PBE0-D3(BJ)//ωB97X-D3(BJ) predicts that the gas-phase dissociative electron attachment e⁻ + n-C5H12 → nBu + CH3⁻ (parent molecule: pentane) (remark: not checked against measurements) has a 0 K thermochemical limit for the reaction of 3.74 eV.
CCSD(T)//ωB97X-D3(BJ) predicts that the gas-phase dissociative ionization e⁻ + WF3Cl2 → WF2Cl2 + F⁺ + 2 e⁻ (remark: not checked against measurements) has a 0 K thermochemical limit for the reaction of 22.12 eV.
B2GP-PLYP-D3(BJ)//ωB97X-D3(BJ) predicts that the formation of the CF₃CH₂CH₂⁺/H⁻ ion pair in electron collisions with free CF₃CH₂CH₃ molecules (parent molecule: 1,1,1-trifluoropropane) (remark: not checked against measurements) has a 0 K thermochemical limit for the reaction of 12.55 eV.
r2SCAN-D4//ωB97X-D3(BJ) predicts that the gas-phase dissociative electron attachment e⁻ + GeMeI → GeI + CH3⁻ (remark: not checked against measurements) has a 0 K thermochemical limit for the reaction of 2.55 eV.
PBE0-D3(BJ)//ωB97X-D3(BJ) predicts that the gas-phase dissociative electron attachment e⁻ + WClBr2 → WBr2⁻ + Cl (remark: not checked against measurements; a ground state's spin is unsure) has a 0 K thermochemical limit for the reaction of 2.37 eV.
r2SCAN-D4//ωB97X-D3(BJ) predicts that the gas-phase ion-pair formation e⁻ + BCl2(NSi2H6) → BCl(NSi2H6)⁺ + Cl⁻ + e⁻ (remark: not checked against measurements) has a 0 K thermochemical limit for the reaction of 7.76 eV.
CCSD(T)//ωB97X-D3(BJ) gives the gas-phase dissociative ionization e⁻ + GaCl2Br → GaCl2⁺ + Br + 2 e⁻ (remark: not checked against measurements) a 0 K thermochemical limit for the reaction of 11.70 eV.
B2GP-PLYP-D3(BJ)//ωB97X-D3(BJ) gives the gas-phase ion-pair formation e⁻ + SnF4(NH3) → SnF3(NH3)⁺ + F⁻ + e⁻ (remark: not checked against measurements) a 0 K thermochemical limit for the reaction of 9.16 eV.
CCSD(T)//ωB97X-D3(BJ) gives the reaction SnH₂Br(g) + e⁻ → SnH₂(g) + Br⁻(g) (remark: not checked against measurements) a 0 K thermochemical limit for the reaction of -1.02 eV.
ωB97M-V//ωB97X-D3(BJ) predicts that the gas-phase DEA pathway from TeO₂(OH)₂ to the fragment anion OH⁻ and its neutral counterpart TeO₂(OH) (remark: not checked against measurements) has a 0 K thermochemical limit for the reaction of 0.96 eV.
r2SCAN-D4//ωB97X-D3(BJ) predicts that the gas-phase dissociative electron attachment e⁻ + Si(NMe2)2(NEtMe) → Si(NMe2)2 + NEtMe⁻ (remark: not checked against measurements) has a 0 K thermochemical limit for the reaction of 1.50 eV.
r2SCAN-D4//ωB97X-D3(BJ) gives the gas-phase dissociative ionization e⁻ + HfCp(OH)3 → HfCp(OH)2 + OH⁺ + 2 e⁻ (remark: not checked against measurements) a 0 K thermochemical limit for the reaction of 18.23 eV.
PBE0-D3(BJ)//ωB97X-D3(BJ) predicts that the gas-phase dissociative electron attachment e⁻ + AlCl(SMe) → AlCl⁻ + SMe (remark: not checked against measurements) has a 0 K thermochemical limit for the reaction of 1.62 eV.
B2GP-PLYP-D3(BJ)//ωB97X-D3(BJ) gives the process Mo(CF₃)Cl₅(g) + e⁻ → Mo(CF₃)Cl₄(g) + Cl⁺(g) + 2e⁻ (remark: not checked against measurements) a 0 K thermochemical limit for the reaction of 14.62 eV.
ωB97M-V//ωB97X-D3(BJ) gives the gas-phase dissociative ionization e⁻ + SiCl2(thf) → SiCl(thf)⁺ + Cl + 2 e⁻ (thf: tetrahydrofuran) (remark: not checked against measurements) a 0 K thermochemical limit for the reaction of 10.01 eV.
ωB97M-V//ωB97X-D3(BJ) predicts that the dissociative attachment process e + CrBr₂ → Br + CrBr⁻ in the gas phase (remark: not checked against measurements; a ground state's spin is unsure) has a 0 K thermochemical limit for the reaction of 1.94 eV.